Calculated properties

Nb15ReRh16 in I4/mmm; r²SCAN; length of lattice vector a 8.050 Å; unit-cell parameter c 15.38 Å
ScBiO4 in Cmmm, substitutional Hf impurity at the Sc site (Hf_Sc), 1 in 4; r2SCAN+rVV10; ΔE_sub -1.22 eV
IrNi3 in P4/mmm, (110) surface, 11.0 Å film; rev-vdW-DF2+SOC; near-Fermi-level density of states (DOS, window half-width ≈ 0.2 eV) 1.773 states/eV per atom; largest on-site spin moment 0.539 μB; largest absolute orbital contribution to an atom's magnetic moment 0.097 μB
TlCNS in Pbcm, (010)-oriented surface, 10.0 Å film; PBEsol; CBM depth below vacuum 3.72 eV
Ni3In in Pm-3m, Mn substituting for Ni, 4.17% Mn; HSE06 (remark: doubtful: this method may have relaxed the cell to another structure than the given one); near-Fermi-level density of states (DOS, window half-width ≈ 0.4 eV) 0.314 states/eV per atom; spin polarisation near the Fermi level -15.56 %; total spin moment per cell 16.2 μB; largest on-site spin moment 4.161 μB
L12 Ni3Fe; AM05; near-Fermi-level density of states (DOS, window half-width ≈ 0.4 eV) 0.899 states/eV per atom; spin polarisation near the Fermi level -60.92 %; largest on-site spin moment 2.834 μB; vs experiment: ordered moment 2.99 μB (Cu3Au type, for Fe, ordered state)
Rh2O3(II)-type Fe2O3, substitutional Ni impurity at the Fe site (Ni_Fe), 1 in 16; PBEsol (remark: doubtful); near-Fermi-level density of states (DOS, window half-width ≈ 0.4 eV) 0.749 states/eV per atom; spin polarisation near the Fermi level -81.62 %; total spin moment per cell 14 μB; largest on-site spin moment 0.918 μB
CoPt2 in P-62m; PBEsol; length of lattice vector a 7.286 Å; unit-cell parameter c 2.692 Å; density ρ 18.08 g/cm3; average nearest-neighbor distance 2.595 Å; separation of the closest pair of atoms 2.547 Å
gamma′-Ni3Al in Pm-3m, substitutional Au impurity at the Ni site (Au_Ni), 1 in 24; HSE06; near-Fermi-level density of states (DOS, window half-width ≈ 0.4 eV) 0.238 states/eV per atom; spin polarisation near the Fermi level 8.97 %; total spin moment per cell 10.08 μB; largest on-site spin moment 0.639 μB
RbK2SnSb3 in Cm, (010)-oriented surface, 6.5 Å film; HSE06 (remark: doubtful: it includes the strain energy of another functional's geometry); surface formation energy 0.30 J m⁻²
AlP in P42/mnm, (001)-oriented surface, 11.7 Å film; r²SCAN; surface formation energy 0.95 J m⁻²
Al2PAs in P4/mmm; r²SCAN; bulk elastic modulus 99 GPa
IrGe4 in Ccce, (001) surface, 11.4 Å film; vdW-DF3-opt1; work function φ 4.60 eV
Mg4RhPd2Au in R-3m, (11-20) surface, 11.1 Å film; MS-B86bl; work function φ 4.09 eV
BaRu2O8 in C2/m, (110) surface, 9.4 Å film; r²SCAN; IP 6.02 eV
Mg4RhNi in P4/mmm, neutral Mg-on-Rh antisite defect (Mg_Rh), 24-atom cell, from the pure elements; HSE06 (remark: doubtful: it includes the strain energy of another functional's geometry); formation enthalpy 1.90 eV